Task: estimate the rev-vdW-DF2 result for the reaction CH3OH* → CH2OH* + H* on Rh(111) precovered with 1.9 acac per nm² (1.57 nm² cell, acac: acetylacetonate) (remark: not checked against measurements).
Answer: energy change of the surface reaction, each species adsorbed on its own 0.17 eV

Q: What does rev-vdW-DF2 give for the reaction CN* → C* + N* on Al/Co-terminated CoAl(110) precovered with 3.3 I per nm² (cell cross-section 0.91 nm^2) (remark: not checked against measurements)?
A: The energy change of the surface reaction, each species adsorbed on its own is 0.28 eV.

Q: What does r2SCAN+rVV10 give for the reaction O-H* + O-AlMe2* → (O)2AlMe* + CH4 (later ligand exchange; following O-H* + AlMe3 → O-AlMe2* + CH4; the grafted Al is bonded to two O and one OH of the surface) on hydroxylated m-HfO₂(001) with 7.6 bridging OH per nm² (slab area 1.06 nm² per cell) (remark: not checked against measurements)?
A: The energy of reaction to the separated products at the best site found is -0.85 eV.

Task: estimate the RPBE//rev-vdW-DF2 result for the reaction CH3C(CH)(CH3)NH2* + O* → CH3C(C)(CH3)NH2* + OH* on W(110) (remark: not checked against measurements).
Answer: energy change of the surface reaction, each species adsorbed on its own 0.53 eV

Q: What does rev-vdW-DF2//r2SCAN+rVV10 give for the reaction N-GaMe2* + N → N-GaMe(CH2)* + NH (hydrogen abstraction by a radical; following N-H* + GaMe3 → N-GaMe2* + CH4; the grafted Ga is bonded to one N and one NH2 of the surface) on GaN(101̄0) with NH₂ and H coadsorbed on all surface Ga and N sites, respectively (one per site) (slab area 0.99 nm² per cell) (remark: not checked against measurements)?
A: The net energy change from isolated reactants to isolated products is 0.75 eV, the reaction energy from isolated reactants to adsorbed products (before desorption) is 0.53 eV and the energy required to desorb the gaseous product is 0.22 eV.

Task: estimate the r2SCAN on r2SCAN+rVV10 geometries result for the reaction Zn-O + NH3 → Zn-NH2 + H-O of one molecule with one Zn-O bond in amorphous ZnSnO3 (at one 2.09 Å bond picked as typical, with the attacked Zn bonded to 4 O, and the leaving O to 2 Sn and 1 Zn at angles of 95° and 140° to the bond) (remark: the same calculation in r2SCAN+rVV10 missed its lab check on reaction energies; a learned potential made the glass; other bonds change too; the search is unsure in glasses with a metal).
Answer: ΔE_rxn (vs. free molecule + empty glass, negative = favourable) 1.17 eV

Task: estimate the RPBE//r2SCAN+rVV10 result for the etch step (*Si)GeCl3 + *Si-Cl → *Si-*Si + GeCl4(g), where the two that stay were already bonded before the step (GeCl4 leaving, with a neighbour's Cl; once the site has reacted with 2 Cl2; Ge in place of the reacting Si atom) on Si(100)-(2×1):Cl with one Cl on each dimer atom (1.18 nm^2 surface supercell) (remark: not checked against measurements; includes the strain of a crowded layer; the atom is taken from another neighbour than the equation's).
Answer: ΔE_r to the separated products at the best site found -2.71 eV

Task: estimate the optB88-vdW//rev-vdW-DF2 result for the reaction Si3H8* → SiH3SiH2SiH2* + H* on Si-terminated MnP-type RhSi(011) (axes b < a < c) precovered with 4.4 PF3 per nm² (cell cross-section 1.58 nm^2) (remark: not checked against measurements; it may split as it lands).
Answer: energy change of the surface reaction, each species adsorbed on its own -0.29 eV